First-principles data

Ba5Au2O8 (space group I4/mmm) by r²SCAN => vibrational Helmholtz free energy at 50 K 44 meV atom⁻¹, vibrational Helmholtz free energy at 100 K 40 meV atom⁻¹, vibrational Helmholtz free energy at 200 K 24 meV atom⁻¹, vibrational Helmholtz free energy at 298 K -3 meV atom⁻¹, vibrational Helmholtz free energy at 600 K -123 meV atom⁻¹, vibrational Helmholtz free energy at 1000 K -340 meV atom⁻¹
hexagonal Zr₂Br₃Cl₃ (space group P-62m) by r²SCAN+rVV10 => vibrational Helmholtz free energy at 50 K 27 meV atom⁻¹, vibrational Helmholtz free energy at 100 K 21 meV atom⁻¹, vibrational Helmholtz free energy at 200 K -3 meV atom⁻¹, vibrational Helmholtz free energy at 298 K -38 meV atom⁻¹, vibrational Helmholtz free energy at 600 K -188 meV atom⁻¹, vibrational Helmholtz free energy at 1000 K -446 meV atom⁻¹